Computed values

GGA-PBE run on (10-10) hexagonal GaSn surface (P6_3/mmc), d_slab = 15.3 Å finished: density of states N(E) averaged over approximately EF ± 0.2 eV = 0.398 states/eV per atom
WC run on Al (Fm-3m), (001) surface, 4.0 Å film finished: density of states N(E) averaged over approximately EF ± 0.2 eV = 0.535 states/eV per atom